First-principles data

HSE06 gives Nb2W3Ni in C2, monoclinic (at 8 GPa) a calculated Eg of 0.00 eV. SevenNet-l3i5 (machine-learned potential) predicts that CsCl-type FeAl (+2% uniaxial strain along [110], other dimensions held) has a strain-induced change in total energy of 4.996 meV/atom and a uniaxial stress σ (positive in tension) of 6.600 GPa. r2SCAN predicts that NbPdSi in Pnma, orthorhombic (+2.4% biaxial strain in the (010) plane, other dimensions held) (remark: doubtful) has a strain-induced change in total energy of 22.41 meV/atom. OFR2 predicts that TiTaIrNi5 in Pmm2, orthorhombic (remark: doubtful) has an average DOS within approximately ±0.2 eV of the Fermi level of 0.360 states/eV per atom. MS-PBEl predicts that MgCd2Hg2Se5 in I-4m2, tetragonal (+0.8% biaxial strain in the (001) plane) has a calculated Eg of 0.37 eV. PET-OMAD-S (machine-learned potential) gives CaCoGe in P4/nmm (at 6 GPa) a mean atomic volume of 16.9 A^3/atom. HSE06 predicts that HfV3O6 in R-3 (-2.4% biaxial strain in the (0001) plane, other dimensions held) has a calculated Eg of 2.40 eV. PBEsol predicts that CaLa2CoBi in Imma (+1% biaxial strain in the (001) plane) has a mean atomic volume of 28.6 A^3/atom. r2SCAN predicts that HfTiPd6 in P4/mmm, tetragonal has a formation energy of -0.77 eV/atom. PBEsol predicts that BaSrLiRuO6 in F-43m has an average DOS within approximately ±0.2 eV of the Fermi level of 0.530 states/eV per atom. HSE06 predicts that Cd3BN3 in P4/mmm, tetragonal has a calculated Eg of 0.00 eV. HSE06 predicts that LiNbTe2 in P63/mmc, hexagonal has a calculated Eg of 0.86 eV.